At the RPBE//r2SCAN+rVV10 level, the reaction Ru(C6H6)(chd) → Ru(C6H6)* + chd* (Ru(C6H6)(chd) = (benzene)(1,3-cyclohexadiene)ruthenium) on bare TiSi₂(001) in the C54 phase (A = 1.57 nm² per cell) (remark: r2SCAN+rVV10 missed its lab check on barriers; from a constrained structure, not a true saddle; the adsorbed molecule has a nearly broken bond; the slab has a lower form) shows a surface reaction barrier starting from the adsorbed state of 0.37 eV.
According to rev-vdW-DF2//r2SCAN+rVV10, the reaction Ge-H* + RuO4 → Ge-(RuO4·H)* on Si₀.₅Ge₀.₅(100)(2×1) at 1 ML H coverage (one H on each dimer atom) (A = 1.22 nm² per cell) (remark: r2SCAN+rVV10 missed its lab check on barriers; a lower, reacted state exists; one random arrangement of the alloy) has a surface reaction barrier starting from the adsorbed state of 0.06 eV.